Computed values

Crystal & Space group & Theory & Density [g/cm³] & States at Fermi level [per eV per atom] \\
\hline
KMnO3 & P4mm & r2SCAN+U & 3.50 & 0.28 \\